Simulation summary

Calculations on Al6CoRh2Ru3(001) surface [Immm, no. 71] (film 18.8 angstroms in thickness) with LDA yield a D(E) averaged from about 0.2 eV below to about 0.2 eV above E_F of 0.469 states/eV per atom. With HSE06, we obtain for MoNb3CN2(100) surface [Immm, no. 71] (film 4.4 angstroms in thickness) (remark: doubtful) a D(E) averaged from about 0.2 eV below to about 0.2 eV above E_F of 0.282 states/eV per atom. With BEEF-vdW, we obtain for D019 Co3Ti a D(E) averaged from about 0.2 eV below to about 0.2 eV above E_F of 1.314 states/eV per atom, a spin polarisation near the Fermi level of -67.03 % and a max. atomic spin moment m_s of 1.034 μ_B. With r2SCAN+D3(BJ), we obtain for Sn3Si6C(010) surface [Imm2, no. 44] (film 5.9 angstroms in thickness) a D(E) averaged from about 0.2 eV below to about 0.2 eV above E_F of 0.285 states/eV per atom. With LDA, we obtain for PtMo2Nb(110) surface [Ama2, no. 40] (film 10.2 angstroms in thickness) a D(E) averaged from about 0.2 eV below to about 0.2 eV above E_F of 0.994 states/eV per atom. With BLYP, we obtain for Heusler InPt2Sc a D(E) averaged from about 0.2 eV below to about 0.2 eV above E_F of 0.456 states/eV per atom and a ⟨v_F⟩ of 7.516 10⁵ m/s. With r2SCAN+SOC, we obtain for the (001) surface of Ti5TaRu6 [Immm] (19.5 Å film) a D(E) averaged from about 0.2 eV below to about 0.2 eV above E_F of 0.477 states/eV per atom. Calculations on orthorhombic iridium monosilicide(010) surface (film 9.7 angstroms in thickness) with r2SCAN+SOC yield a D(E) averaged from about 0.2 eV below to about 0.2 eV above E_F of 0.453 states/eV per atom. With r2SCAN, we obtain for Zn2Au2Pd [R-3m, no. 166] a D(E) averaged from about 0.2 eV below to about 0.2 eV above E_F of 0.213 states/eV per atom. With MS0, we obtain for Cu4Au [I4/mmm, no. 139] a D(E) averaged from about 0.2 eV below to about 0.2 eV above E_F of 0.292 states/eV per atom. Calculations on Mo2Ta5 [I4/mmm, no. 139] with r2SCAN+SOC yield a D(E) averaged from about 0.2 eV below to about 0.2 eV above E_F of 0.995 states/eV per atom. Calculations on the (100) surface of MoRh2 [Pnma] (9.4 Å film) with r2SCAN+D3(BJ) yield a D(E) averaged from about 0.2 eV below to about 0.2 eV above E_F of 0.948 states/eV per atom. Calculations on the (100) surface of EuCuOSe [P4/nmm] (5.9 Å film) with r2SCAN yield a D(E) averaged from about 0.2 eV below to about 0.2 eV above E_F of 0.778 states/eV per atom, a spin polarisation near the Fermi level of 71.43 % and a max. atomic spin moment m_s of 6.266 μ_B. With PBEsol, we obtain for CoRhP(100) surface [P4/nmm, no. 129] (film 14.0 angstroms in thickness) a D(E) averaged from about 0.2 eV below to about 0.2 eV above E_F of 0.907 states/eV per atom. With HSE12s, we obtain for CoIr3(100) surface [Imm2, no. 44] (film 4.0 angstroms in thickness) a D(E) averaged from about 0.2 eV below to about 0.2 eV above E_F of 0.381 states/eV per atom, a spin polarisation near the Fermi level of 23.82 % and a max. atomic spin moment m_s of 2.618 μ_B. Calculations on Ti3HfAs2P2 [P3m1, no. 156] with r2SCAN+rVV10+SOC yield a D(E) averaged from about 0.2 eV below to about 0.2 eV above E_F of 0.336 states/eV per atom. With HSE06, we obtain for HgGd(110) surface [Pm-3m, no. 221] (film 13.1 angstroms in thickness) a D(E) averaged from about 0.2 eV below to about 0.2 eV above E_F of 0.541 states/eV per atom, a spin polarisation near the Fermi level of 22.67 % and a max. atomic spin moment m_s of 7.475 μ_B. Calculations on TaPt2S3Se3 [Cm] with r2SCAN yield a D(E) averaged from about 0.2 eV below to about 0.2 eV above E_F of 0.477 states/eV per atom. With r2SCAN+SOC, we obtain for the (100) surface of Hf4VN4 [I4/m] (3.4 Å film) a D(E) averaged from about 0.2 eV below to about 0.2 eV above E_F of 0.362 states/eV per atom, a max. atomic spin moment m_s of 2.294 μ_B and a magnitude of the largest atomic orbital magnetic moment of 0.041 μ_B. With PBEsol, we obtain for a (100)-oriented film of TiGeO4 (about 9 Å thick, orientation given in the ordered crystal's axes, with niobium in place of the outermost titanium) a D(E) averaged from about 0.2 eV below to about 0.2 eV above E_F of 0.059 states/eV per atom. With LDA, we obtain for MoW [Fd-3m, no. 227] (remark: doubtful) a D(E) averaged from about 0.2 eV below to about 0.2 eV above E_F of 0.552 states/eV per atom and a ⟨v_F⟩ of 4.771 10⁵ m/s. With N12-SX, we obtain for a (110)-oriented film of GaZnPdRh (with a thickness of about 8 Å) (remark: doubtful) a D(E) averaged from about 0.2 eV below to about 0.2 eV above E_F of 0.334 states/eV per atom. Calculations on the (100) surface of HfRuNiSi2 [I-4m2] (7.6 Å film) with TM yield a D(E) averaged from about 0.2 eV below to about 0.2 eV above E_F of 0.679 states/eV per atom. With BEEF-vdW, we obtain for the (100) surface of Ag2Al [C2/c] (10.6 Å film) a D(E) averaged from about 0.2 eV below to about 0.2 eV above E_F of 0.218 states/eV per atom.